Relaxed structures from a DFT study of a neutral Sb atom on N's site in clean GaN(000-1)-2×2 with Ga adatoms

They can include metastable forms and reference structures, such as a clean host or a free molecule. Learned potentials proposed many of the starting structures, and made any amorphous part.

A slab (Ga63H18N62Sb), relaxed in r2SCAN+rVV10 with the first 45 atoms held:
144
Lattice="11.0051 0 0 -5.5026 9.5307 0 0 0 27.5" pbc="T T F"
H 3.243 0.852 6
H 8.646 2.382 6
H -0.883 3.12 6
H -2.26 4.028 6
H 3.143 5.559 6
H 4.619 6.297 6
H 3.243 7.205 6
H -2.359 8.736 6
H -0.883 9.474 6
N 3.668 0 6.337
N -1.834 3.177 6.337
N 3.668 6.354 6.337
H 9.171 0 6.707
H 0.917 1.588 6.707
H 6.42 1.588 6.707
H 3.668 3.177 6.707
H 0.917 4.765 6.707
H 6.42 4.765 6.707
H -1.834 6.354 6.707
H -4.585 7.942 6.707
H 0.917 7.942 6.707
Ga 3.668 0 8.277
Ga 9.171 0 8.277
Ga 0.917 1.588 8.277
Ga 6.42 1.588 8.277
Ga -1.834 3.177 8.277
Ga 3.668 3.177 8.277
Ga 0.917 4.765 8.277
Ga 6.42 4.765 8.277
Ga -1.834 6.354 8.277
Ga 3.668 6.354 8.277
Ga -4.585 7.942 8.277
Ga 0.917 7.942 8.277
N 1.834 0 8.915
N 7.337 0 8.915
N -0.917 1.588 8.915
N 4.586 1.588 8.915
N 1.834 3.177 8.915
N 7.337 3.177 8.915
N -0.917 4.765 8.915
N 4.585 4.765 8.915
N -3.668 6.354 8.915
N 1.834 6.354 8.915
N -0.917 7.942 8.915
N 4.585 7.942 8.915
Ga 7.334 0.002 10.848
Ga 1.835 3.178 10.848
Ga -3.665 6.353 10.848
Ga 1.839 0.002 10.861
Ga -0.918 1.594 10.861
Ga 4.583 1.589 10.867
Ga 7.34 3.175 10.862
Ga -0.915 4.763 10.867
Ga 4.579 4.766 10.862
Ga 1.838 6.349 10.862
Ga -0.92 7.944 10.862
Ga 4.582 7.937 10.868
N 3.669 0 11.514
N 9.17 0.005 11.494
N 0.919 1.591 11.504
N 6.418 1.591 11.509
N -1.834 3.177 11.514
N 3.664 3.179 11.516
N 0.922 4.762 11.516
N 6.415 4.764 11.493
N 3.665 6.347 11.52
N -1.832 6.354 11.509
N -4.58 7.944 11.494
N 0.918 7.938 11.493
Ga 9.165 0.009 13.433
Ga 0.922 1.597 13.445
Ga 6.413 4.761 13.43
Ga -4.575 7.941 13.433
Ga 0.917 7.934 13.43
Ga 3.67 0.004 13.458
Ga 6.417 1.594 13.455
Ga -1.831 3.18 13.458
Ga 3.657 3.182 13.463
Ga 0.927 4.759 13.463
Ga 3.659 6.337 13.47
Ga -1.829 6.354 13.455
N 4.587 7.945 14.025
N 1.828 0.01 14.094
N -0.906 1.588 14.094
N 4.579 1.6 14.087
N 7.335 3.19 14.094
N -0.904 4.766 14.087
N 4.597 4.753 14.123
N 7.332 6.34 14.081
N 1.817 6.357 14.123
N -0.906 7.947 14.094
N 1.825 9.519 14.081
N 1.829 3.168 14.156
Ga 4.589 7.949 15.937
Ga 1.832 0.004 16.036
Ga -0.912 1.588 16.036
Ga 4.567 1.62 16.023
Ga 7.334 3.208 16.041
Ga -0.881 4.765 16.023
Ga 7.328 6.32 16.025
Ga -0.889 7.956 16.041
Ga 1.809 9.506 16.025
Ga 1.831 3.171 16.13
Ga 4.607 4.742 16.084
Ga 1.803 6.361 16.084
N 3.668 0.009 16.616
N 6.424 1.597 16.592
N -1.826 3.182 16.615
N -1.829 6.362 16.592
N 3.674 6.364 16.553
N 6.417 7.929 16.585
N 3.658 9.522 16.585
N 0.901 1.561 16.836
N 3.656 3.185 16.766
N 0.93 4.759 16.766
N 6.433 4.764 16.835
N 0.91 7.954 16.835
Ga 3.747 6.49 18.436
Ga 3.736 0.121 18.535
Ga 6.325 1.6 18.5
Ga -1.763 3.296 18.535
Ga -1.777 6.278 18.5
Ga 6.304 7.89 18.501
Ga 3.681 9.405 18.501
Ga 0.794 1.374 18.815
Ga 3.767 3.119 18.766
Ga 0.817 4.822 18.766
Ga 6.451 4.782 18.914
Ga 0.916 7.978 18.914
N 4.644 1.564 19.24
N -0.968 4.804 19.24
N 4.593 7.955 19.19
N 7.39 0.113 19.29
N 9.914 1.563 19.25
N 7.405 3.083 19.29
N 4.533 4.876 19.3
N 1.956 6.364 19.301
N -3.598 6.457 19.29
N -1.033 7.954 19.29
N -3.604 9.367 19.25
Ga 8.232 1.59 20.233
Ga -2.739 7.924 20.233
Ga 2.99 5.179 20.466
Sb 1.738 3.011 20.733

A slab (Ga63H18N62Sb), relaxed in r2SCAN+rVV10 with the first 45 atoms held:
144
Lattice="11.0051 0 0 -5.5026 9.5307 0 0 0 27.5" pbc="T T F"
H 3.243 0.852 6
H 8.646 2.382 6
H -0.883 3.12 6
H -2.26 4.028 6
H 3.143 5.559 6
H 4.619 6.297 6
H 3.243 7.205 6
H -2.359 8.736 6
H -0.883 9.474 6
N 3.668 0 6.337
N -1.834 3.177 6.337
N 3.668 6.354 6.337
H 9.171 0 6.707
H 0.917 1.588 6.707
H 6.42 1.588 6.707
H 3.668 3.177 6.707
H 0.917 4.765 6.707
H 6.42 4.765 6.707
H -1.834 6.354 6.707
H -4.585 7.942 6.707
H 0.917 7.942 6.707
Ga 3.668 0 8.277
Ga 9.171 0 8.277
Ga 0.917 1.588 8.277
Ga 6.42 1.588 8.277
Ga -1.834 3.177 8.277
Ga 3.668 3.177 8.277
Ga 0.917 4.765 8.277
Ga 6.42 4.765 8.277
Ga -1.834 6.354 8.277
Ga 3.668 6.354 8.277
Ga -4.585 7.942 8.277
Ga 0.917 7.942 8.277
N 1.834 0 8.915
N 7.337 0 8.915
N -0.917 1.588 8.915
N 4.586 1.588 8.915
N 1.834 3.177 8.915
N 7.337 3.177 8.915
N -0.917 4.765 8.915
N 4.585 4.765 8.915
N -3.668 6.354 8.915
N 1.834 6.354 8.915
N -0.917 7.942 8.915
N 4.585 7.942 8.915
Ga 7.337 0.001 10.848
Ga 1.835 3.178 10.848
Ga 1.838 -0.001 10.86
Ga 4.584 1.586 10.868
Ga 10.085 1.591 10.862
Ga 7.34 3.176 10.86
Ga -0.919 4.763 10.87
Ga 4.583 4.767 10.86
Ga -3.668 6.355 10.85
Ga 1.837 6.352 10.862
Ga -0.92 7.945 10.86
Ga 4.584 7.94 10.87
N 9.168 0.003 11.507
N 0.918 1.588 11.498
N 6.422 1.589 11.508
N 3.668 3.179 11.508
N 9.167 3.174 11.512
N 0.921 4.764 11.507
N 6.418 4.763 11.498
N 3.668 6.349 11.512
N -1.834 6.359 11.507
N -4.581 7.945 11.507
N 0.916 7.943 11.498
N -1.835 9.528 11.514
Ga 0.922 1.588 13.437
Ga 6.417 4.761 13.436
Ga 0.915 7.947 13.436
Ga 9.166 0.006 13.452
Ga 6.428 1.589 13.451
Ga 3.664 3.184 13.451
Ga 9.165 3.17 13.458
Ga 0.925 4.764 13.452
Ga 3.665 6.346 13.457
Ga -1.837 6.362 13.452
Ga -4.577 7.943 13.452
Ga -1.838 9.524 13.456
N -0.917 4.766 14.049
N 4.586 7.943 14.049
N 1.834 0.011 14.116
N -0.901 1.588 14.095
N 4.586 1.589 14.062
N 1.834 3.166 14.114
N 7.326 3.183 14.116
N 4.596 4.759 14.116
N 7.329 6.34 14.093
N 1.826 6.368 14.095
N -0.907 7.947 14.116
N 1.824 9.525 14.114
Ga -0.888 1.588 16.046
Ga 4.586 1.589 15.975
Ga -0.917 4.766 15.972
Ga 7.323 6.329 16.045
Ga 1.82 6.378 16.046
Ga 4.586 7.943 15.972
Ga 1.817 0.025 16.072
Ga 1.817 3.151 16.071
Ga 7.323 3.205 16.072
Ga 4.616 4.768 16.072
Ga -0.886 7.94 16.072
Ga 1.821 9.503 16.071
N 9.177 0.001 16.604
N -1.828 3.176 16.604
N 0.915 4.771 16.604
N -1.838 6.349 16.604
N 3.665 6.358 16.604
N 6.418 7.937 16.604
N 3.68 0.02 16.659
N 6.396 1.588 16.659
N 3.68 3.157 16.659
N 0.914 1.589 16.852
N 6.421 4.768 16.852
N 0.919 7.94 16.851
Ga -1.752 3.278 18.528
Ga 0.788 4.785 18.529
Ga -1.787 6.232 18.529
Ga 3.715 6.475 18.528
Ga 6.291 7.922 18.529
Ga 3.75 9.429 18.529
Ga 3.707 0.066 18.568
Ga 6.343 1.588 18.568
Ga 3.707 3.111 18.568
Ga 0.903 1.588 18.946
Ga 6.427 4.778 18.945
Ga 0.924 7.93 18.945
N -0.917 4.765 19.22
N 4.585 7.942 19.22
N 7.44 0.081 19.282
N 9.965 1.588 19.308
N 7.441 3.096 19.28
N 1.852 3.307 19.282
N 4.463 4.815 19.281
N 1.895 6.248 19.308
N -3.607 6.46 19.309
N -1.039 7.892 19.281
N -3.65 9.4 19.281
Ga 8.249 1.589 20.267
Ga 2.754 4.761 20.267
Ga -2.749 7.946 20.267
Sb 4.586 1.588 20.513

A slab (Ga63H18N62Sb), relaxed in r2SCAN+rVV10 with the first 45 atoms held:
144
Lattice="11.0051 0 0 -5.5026 9.5307 0 0 0 27.5" pbc="T T F"
H 3.243 0.852 6
H 8.646 2.382 6
H -0.883 3.12 6
H -2.26 4.028 6
H 3.143 5.559 6
H 4.619 6.297 6
H 3.243 7.205 6
H -2.359 8.736 6
H -0.883 9.474 6
N 3.668 0 6.337
N -1.834 3.177 6.337
N 3.668 6.354 6.337
H 9.171 0 6.707
H 0.917 1.588 6.707
H 6.42 1.588 6.707
H 3.668 3.177 6.707
H 0.917 4.765 6.707
H 6.42 4.765 6.707
H -1.834 6.354 6.707
H -4.585 7.942 6.707
H 0.917 7.942 6.707
Ga 3.668 0 8.277
Ga 9.171 0 8.277
Ga 0.917 1.588 8.277
Ga 6.42 1.588 8.277
Ga -1.834 3.177 8.277
Ga 3.668 3.177 8.277
Ga 0.917 4.765 8.277
Ga 6.42 4.765 8.277
Ga -1.834 6.354 8.277
Ga 3.668 6.354 8.277
Ga -4.585 7.942 8.277
Ga 0.917 7.942 8.277
N 1.834 0 8.915
N 7.337 0 8.915
N -0.917 1.588 8.915
N 4.586 1.588 8.915
N 1.834 3.177 8.915
N 7.337 3.177 8.915
N -0.917 4.765 8.915
N 4.585 4.765 8.915
N -3.668 6.354 8.915
N 1.834 6.354 8.915
N -0.917 7.942 8.915
N 4.585 7.942 8.915
Ga 7.332 0.003 10.848
Ga -3.664 6.351 10.848
Ga 1.836 0.001 10.868
Ga -0.917 1.591 10.868
Ga 4.59 1.586 10.862
Ga 1.834 3.176 10.855
Ga 7.335 3.174 10.86
Ga -0.921 4.768 10.862
Ga 4.584 4.773 10.86
Ga 1.841 6.356 10.86
Ga -0.919 7.939 10.86
Ga 4.581 7.935 10.862
N 0.917 1.588 11.526
N 6.421 1.589 11.519
N 3.675 3.18 11.496
N 9.166 3.181 11.502
N 0.916 4.773 11.496
N 6.419 4.765 11.498
N -1.834 6.356 11.519
N 3.667 6.352 11.524
N 0.917 7.941 11.498
N 6.419 7.937 11.497
N -1.828 9.528 11.502
N 3.664 9.527 11.497
Ga 3.695 3.188 13.434
Ga 9.148 3.194 13.439
Ga 0.914 4.794 13.434
Ga 6.42 4.765 13.437
Ga 0.917 7.942 13.437
Ga 6.416 7.914 13.434
Ga -1.808 9.519 13.439
Ga 3.645 9.514 13.434
Ga 0.917 1.589 13.482
Ga 6.418 1.589 13.473
Ga -1.833 6.353 13.472
Ga 3.669 6.355 13.478
N 4.572 1.589 14.089
N 10.053 1.588 14.059
N 1.852 3.208 14.057
N 7.321 3.189 14.118
N -0.91 4.754 14.089
N 4.604 4.772 14.118
N 7.334 6.334 14.117
N 1.831 6.373 14.118
N -0.899 7.935 14.118
N 4.592 7.955 14.089
N -3.651 9.5 14.059
N 1.819 9.519 14.117
Ga 4.552 1.589 16.033
Ga 9.802 1.588 15.961
Ga 1.977 3.425 15.96
Ga -0.9 4.737 16.033
Ga 4.602 7.971 16.033
Ga -3.526 9.283 15.961
Ga 7.261 3.215 16.085
Ga 4.657 4.812 16.085
Ga 7.341 6.268 16.084
Ga 1.838 6.439 16.085
Ga -0.846 7.895 16.085
Ga 1.758 9.492 16.084
N 6.39 1.588 16.632
N -1.819 6.328 16.632
N 3.683 6.38 16.632
N 3.742 3.242 16.684
N 9.079 3.208 16.684
N 0.937 4.861 16.684
N 6.439 7.846 16.684
N -1.761 9.467 16.683
N 3.575 9.499 16.684
N 6.42 4.765 16.887
N 0.917 7.943 16.887
Sb 0.917 1.589 17.211
Ga 3.693 0.076 18.643
Ga 6.276 1.588 18.552
Ga 3.693 3.101 18.643
Ga -1.781 3.236 18.643
Ga 0.839 4.749 18.643
Ga -1.762 6.229 18.552
Ga 3.74 6.479 18.551
Ga 6.342 7.958 18.643
Ga 3.721 9.471 18.643
Ga 6.42 4.765 18.972
Ga 0.917 7.942 18.972
N 4.559 1.588 19.245
N -0.904 4.743 19.245
N 4.599 7.965 19.245
N 7.359 0.112 19.343
N 7.359 3.065 19.343
N 4.477 4.802 19.343
N 1.92 6.278 19.343
N -3.582 6.429 19.343
N -1.026 7.905 19.343
N 9.911 1.589 19.642
N 1.923 3.331 19.642
N -3.58 9.377 19.642
Ga 0.917 1.589 19.722
Ga 8.112 1.588 20.396
Ga 2.822 4.888 20.396
Ga -2.681 7.819 20.396

A slab (Ga63H18N62Sb), relaxed in r2SCAN+rVV10 with the first 45 atoms held:
144
Lattice="11.0051 0 0 -5.5026 9.5307 0 0 0 27.5" pbc="T T F"
H 3.243 0.852 6
H 8.646 2.382 6
H -0.883 3.12 6
H -2.26 4.028 6
H 3.143 5.559 6
H 4.619 6.297 6
H 3.243 7.205 6
H -2.359 8.736 6
H -0.883 9.474 6
N 3.668 0 6.337
N -1.834 3.177 6.337
N 3.668 6.354 6.337
H 9.171 0 6.707
H 0.917 1.588 6.707
H 6.42 1.588 6.707
H 3.668 3.177 6.707
H 0.917 4.765 6.707
H 6.42 4.765 6.707
H -1.834 6.354 6.707
H -4.585 7.942 6.707
H 0.917 7.942 6.707
Ga 3.668 0 8.277
Ga 9.171 0 8.277
Ga 0.917 1.588 8.277
Ga 6.42 1.588 8.277
Ga -1.834 3.177 8.277
Ga 3.668 3.177 8.277
Ga 0.917 4.765 8.277
Ga 6.42 4.765 8.277
Ga -1.834 6.354 8.277
Ga 3.668 6.354 8.277
Ga -4.585 7.942 8.277
Ga 0.917 7.942 8.277
N 1.834 0 8.915
N 7.337 0 8.915
N -0.917 1.588 8.915
N 4.586 1.588 8.915
N 1.834 3.177 8.915
N 7.337 3.177 8.915
N -0.917 4.765 8.915
N 4.585 4.765 8.915
N -3.668 6.354 8.915
N 1.834 6.354 8.915
N -0.917 7.942 8.915
N 4.585 7.942 8.915
Ga -3.67 6.357 10.849
Ga 1.84 9.525 10.843
Ga -0.921 1.594 10.861
Ga 4.581 1.592 10.874
Ga 1.837 3.182 10.856
Ga 7.345 3.185 10.855
Ga -0.914 4.762 10.868
Ga 4.578 4.768 10.869
Ga 1.839 6.349 10.863
Ga -0.917 7.937 10.854
Ga 4.583 7.936 10.868
Ga -3.675 9.529 10.855
N 9.175 0.001 11.503
N 0.916 1.592 11.501
N 6.434 1.592 11.473
N -1.834 3.178 11.516
N 3.663 3.187 11.543
N 0.92 4.768 11.524
N 6.416 4.768 11.501
N -1.835 6.352 11.503
N 3.665 6.351 11.529
N 0.919 7.936 11.496
N 6.418 7.943 11.51
N -1.844 9.519 11.478
Ga 9.174 -0.001 13.446
Ga 0.905 1.589 13.438
Ga 6.464 1.589 13.401
Ga 6.425 4.777 13.439
Ga -1.835 6.351 13.446
Ga 0.925 7.928 13.436
Ga -1.857 9.493 13.406
Ga -1.834 3.183 13.463
Ga 3.662 3.188 13.508
Ga 0.921 4.778 13.475
Ga 3.655 6.357 13.481
Ga 6.414 7.945 13.458
N 4.61 1.547 13.943
N 1.823 0.016 14.094
N 10.084 1.59 14.107
N 7.328 3.194 14.094
N -0.917 4.77 14.093
N -3.668 6.359 14.105
N -0.904 7.936 14.078
N 4.582 7.944 14.093
N 1.833 9.517 14.076
N 1.805 3.168 14.157
N 4.608 4.786 14.159
N 1.83 6.359 14.153
Ga 4.715 1.366 15.808
Ga 1.788 0.043 16.049
Ga 7.323 3.238 16.049
Ga -0.939 4.796 16.038
Ga -0.874 7.906 16.026
Ga 4.571 7.976 16.037
Ga 1.844 9.475 16.025
Ga 10.02 1.577 16.066
Ga 1.485 3.125 16.1
Ga 4.806 5.041 16.101
Ga 1.838 6.346 16.139
Ga -3.624 6.408 16.065
N 6.487 1.56 16.577
N 9.154 3.198 16.643
N -1.815 6.384 16.641
N -4.595 7.967 16.643
N -1.843 9.46 16.576
N 3.633 9.529 16.641
N 0.846 4.804 16.759
N 3.671 6.434 16.757
N 0.907 7.961 16.807
N 0.769 1.513 16.876
N 6.56 4.857 16.875
Sb 3.708 3.108 17.152
Ga 3.629 0.179 18.469
Ga 6.285 1.712 18.47
Ga -1.786 3.35 18.57
Ga -1.774 6.325 18.559
Ga 6.246 7.987 18.57
Ga 3.663 9.464 18.558
Ga 0.855 4.781 18.8
Ga 3.686 6.415 18.796
Ga 0.863 8.036 18.836
N 4.394 1.92 18.854
Ga 0.85 1.633 19.023
Ga 6.415 4.847 19.026
N 7.279 0.208 19.292
N 9.893 1.625 19.323
N 7.354 3.132 19.313
N -0.954 4.842 19.278
N -3.602 6.541 19.324
N 4.538 8.012 19.278
N -1.068 8.096 19.292
N -3.638 9.493 19.312
N 1.795 6.423 19.379
N 1.675 3.243 19.627
N 4.607 4.936 19.628
Ga 3.511 3.45 19.758
Ga 8.198 1.645 20.248
Ga -2.772 8.019 20.249
Ga 1.926 6.224 21.32

A slab (Ga63H18N62Sb), relaxed in r2SCAN+rVV10 with the first 45 atoms held:
144
Lattice="11.0051 0 0 -5.5026 9.5307 0 0 0 27.5" pbc="T T F"
H 3.243 0.852 6
H 8.646 2.382 6
H -0.883 3.12 6
H -2.26 4.028 6
H 3.143 5.559 6
H 4.619 6.297 6
H 3.243 7.205 6
H -2.359 8.736 6
H -0.883 9.474 6
N 3.668 0 6.337
N -1.834 3.177 6.337
N 3.668 6.354 6.337
H 9.171 0 6.707
H 0.917 1.588 6.707
H 6.42 1.588 6.707
H 3.668 3.177 6.707
H 0.917 4.765 6.707
H 6.42 4.765 6.707
H -1.834 6.354 6.707
H -4.585 7.942 6.707
H 0.917 7.942 6.707
Ga 3.668 0 8.277
Ga 9.171 0 8.277
Ga 0.917 1.588 8.277
Ga 6.42 1.588 8.277
Ga -1.834 3.177 8.277
Ga 3.668 3.177 8.277
Ga 0.917 4.765 8.277
Ga 6.42 4.765 8.277
Ga -1.834 6.354 8.277
Ga 3.668 6.354 8.277
Ga -4.585 7.942 8.277
Ga 0.917 7.942 8.277
N 1.834 0 8.915
N 7.337 0 8.915
N -0.917 1.588 8.915
N 4.586 1.588 8.915
N 1.834 3.177 8.915
N 7.337 3.177 8.915
N -0.917 4.765 8.915
N 4.585 4.765 8.915
N -3.668 6.354 8.915
N 1.834 6.354 8.915
N -0.917 7.942 8.915
N 4.585 7.942 8.915
Ga 10.053 1.581 10.847
Ga 4.605 4.79 10.849
Ga 1.846 6.383 10.849
Ga -3.657 9.497 10.847
Ga 7.337 0.002 10.853
Ga 4.607 1.566 10.856
Ga 1.834 3.177 10.886
Ga 7.346 3.176 10.872
Ga -0.947 4.773 10.856
Ga -3.667 6.355 10.853
Ga 4.581 7.934 10.88
Ga -0.923 7.95 10.872
N 0.884 1.532 11.428
N 3.728 3.18 11.447
N 0.89 4.819 11.447
N 3.663 0.005 11.537
N 6.439 1.589 11.531
N -1.827 3.175 11.537
N 6.435 4.766 11.521
N 3.662 6.343 11.543
N -1.843 6.371 11.531
N 6.415 7.928 11.53
N 0.91 7.956 11.521
N 3.658 9.519 11.53
Ga 0.737 1.276 13.331
Ga 4.018 3.188 13.359
Ga 0.752 5.073 13.359
Ga 3.651 0.022 13.497
Ga 6.506 1.579 13.492
Ga -1.806 3.173 13.497
Ga 6.5 4.779 13.472
Ga 3.651 6.324 13.506
Ga -1.886 6.424 13.492
Ga 6.398 7.866 13.489
Ga 0.889 8.019 13.472
Ga 3.613 9.474 13.489
N 4.696 1.548 14.113
N -1.008 4.84 14.113
N 4.571 7.917 14.112
N 10.006 1.514 14.154
N 7.365 3.19 14.154
N 4.71 4.809 14.166
N 7.333 6.345 14.171
N 1.81 6.484 14.166
N -0.92 7.973 14.154
N -3.692 9.422 14.154
N 1.828 9.523 14.171
Sb 1.823 3.157 14.285
Ga 4.583 7.938 16.049
Ga 1.807 0.031 16.131
Ga -0.876 1.58 16.131
Ga 4.588 1.618 16.053
Ga 7.344 3.208 16.121
Ga -0.893 4.783 16.053
Ga 4.627 4.757 16.141
Ga 7.328 6.339 16.127
Ga 1.806 6.385 16.141
Ga -0.894 7.965 16.121
Ga 1.826 9.516 16.127
N 3.66 0.03 16.69
N 6.428 1.6 16.685
N -1.804 3.184 16.69
Ga 1.824 3.16 16.688
N 3.664 6.346 16.69
N -1.828 6.367 16.685
N 6.415 7.944 16.696
N 3.672 9.528 16.696
N 3.755 3.185 16.864
N 0.881 4.845 16.864
N 6.441 4.774 16.926
N 0.913 7.965 16.926
N 0.877 1.518 17.108
Ga 3.721 0.105 18.626
Ga 6.308 1.581 18.603
Ga -1.77 3.275 18.626
Ga -1.784 6.253 18.603
Ga 3.729 6.458 18.62
Ga 6.305 7.95 18.623
Ga 3.733 9.436 18.623
Ga 3.82 3.067 18.778
Ga 0.746 4.842 18.778
Ga 6.443 4.777 19.023
Ga 0.916 7.968 19.023
Ga 0.896 1.552 19.159
N 4.587 7.945 19.299
N 7.403 0.109 19.379
N 4.626 1.531 19.384
N 9.95 1.59 19.445
N 7.388 3.072 19.371
N 1.902 3.295 19.439
N -0.987 4.772 19.384
N -3.608 6.466 19.379
N -1.034 7.934 19.371
N -3.598 9.412 19.445
N 4.492 4.793 19.453
N 1.905 6.286 19.453
Ga 8.224 1.595 20.347
Ga -2.731 7.92 20.347
Ga 2.778 4.812 20.388

A slab (Ga63H18N62Sb), relaxed in r2SCAN+rVV10 with the first 45 atoms held:
144
Lattice="11.0051 0 0 -5.5026 9.5307 0 0 0 27.5" pbc="T T F"
H 3.243 0.852 6
H 8.646 2.382 6
H -0.883 3.12 6
H -2.26 4.028 6
H 3.143 5.559 6
H 4.619 6.297 6
H 3.243 7.205 6
H -2.359 8.736 6
H -0.883 9.474 6
N 3.668 0 6.337
N -1.834 3.177 6.337
N 3.668 6.354 6.337
H 9.171 0 6.707
H 0.917 1.588 6.707
H 6.42 1.588 6.707
H 3.668 3.177 6.707
H 0.917 4.765 6.707
H 6.42 4.765 6.707
H -1.834 6.354 6.707
H -4.585 7.942 6.707
H 0.917 7.942 6.707
Ga 3.668 0 8.277
Ga 9.171 0 8.277
Ga 0.917 1.588 8.277
Ga 6.42 1.588 8.277
Ga -1.834 3.177 8.277
Ga 3.668 3.177 8.277
Ga 0.917 4.765 8.277
Ga 6.42 4.765 8.277
Ga -1.834 6.354 8.277
Ga 3.668 6.354 8.277
Ga -4.585 7.942 8.277
Ga 0.917 7.942 8.277
N 1.834 0 8.915
N 7.337 0 8.915
N -0.917 1.588 8.915
N 4.586 1.588 8.915
N 1.834 3.177 8.915
N 7.337 3.177 8.915
N -0.917 4.765 8.915
N 4.585 4.765 8.915
N -3.668 6.354 8.915
N 1.834 6.354 8.915
N -0.917 7.942 8.915
N 4.585 7.942 8.915
Ga 1.808 3.187 10.839
Ga 1.856 9.512 10.839
Ga -0.913 1.591 10.869
Ga 4.584 1.586 10.908
Ga 7.362 3.196 10.851
Ga -0.918 4.763 10.87
Ga 4.59 4.796 10.851
Ga 7.334 6.35 10.857
Ga 1.834 6.358 10.869
Ga -0.913 7.916 10.851
Ga 4.584 7.94 10.87
Ga -3.693 9.521 10.851
N 9.187 0.003 11.525
N 0.924 1.588 11.517
N 6.477 1.59 11.459
N -1.819 3.174 11.531
N 3.641 3.227 11.459
N 0.912 4.781 11.525
N 6.416 4.759 11.517
N -1.843 6.342 11.525
N 3.659 6.366 11.531
N 0.913 7.948 11.517
N 6.414 7.929 11.525
N -1.863 9.481 11.465
Ga 6.776 1.589 13.374
Ga 3.491 3.485 13.374
Ga -2.012 9.223 13.38
Ga 0.94 1.588 13.469
Ga -1.755 3.184 13.489
Ga 6.408 4.746 13.469
Ga 0.872 4.831 13.484
Ga -1.868 6.282 13.483
Ga 3.635 6.425 13.489
Ga 6.374 7.878 13.483
Ga 0.905 7.962 13.469
Ga 3.747 9.524 13.484
N 1.729 3.239 14.142
N 7.443 3.237 14.144
N -0.916 4.766 14.126
N 4.584 4.888 14.144
N -0.918 7.819 14.144
N 4.585 7.943 14.126
N -3.775 9.468 14.144
N 1.941 9.471 14.142
N -0.876 1.588 14.153
N 7.316 6.319 14.152
N 1.813 6.389 14.153
Sb 4.587 1.589 14.319
Ga 1.815 0.001 16.114
Ga -0.876 1.588 16.124
Ga 1.815 3.176 16.113
Ga 7.345 3.193 16.114
Ga -0.917 4.766 16.058
Ga 4.596 4.781 16.114
Ga 7.316 6.318 16.123
Ga 1.813 6.389 16.124
Ga -0.907 7.926 16.114
Ga 4.586 7.942 16.058
Ga 1.843 9.514 16.113
N 9.189 0 16.696
N -1.815 3.177 16.696
N 0.907 4.781 16.697
N -1.844 6.337 16.696
N 3.659 6.37 16.696
N 6.41 7.926 16.696
Ga 4.585 1.588 16.766
N 6.545 1.588 16.805
N 3.605 3.286 16.805
N -1.897 9.422 16.805
N 0.94 1.589 16.914
N 6.408 4.746 16.913
N 0.906 7.962 16.914
Ga -1.769 3.274 18.623
Ga 0.8 4.773 18.624
Ga -1.783 6.248 18.624
Ga 3.72 6.459 18.624
Ga 6.303 7.934 18.623
Ga 3.734 9.433 18.624
Ga 6.439 1.588 18.723
Ga 3.658 3.194 18.723
Ga -1.844 9.514 18.723
N 4.585 1.589 18.927
Ga 0.924 1.589 19.04
Ga 6.416 4.759 19.039
Ga 0.914 7.948 19.04
N -0.918 4.765 19.303
N 4.586 7.942 19.303
N 9.99 1.588 19.377
N 1.883 6.268 19.376
N -3.62 6.438 19.378
N 7.428 0.096 19.473
N 7.428 3.081 19.474
N 1.871 3.304 19.474
N 4.457 4.797 19.474
N -1.046 7.911 19.473
N -3.632 9.403 19.474
Ga 8.354 1.588 20.448
Ga 2.701 4.853 20.449
Ga -2.802 7.855 20.448
